Calculated properties

triclinic PtICl [P-1, #2] by r²SCAN => calculated bandgap 1.61 eV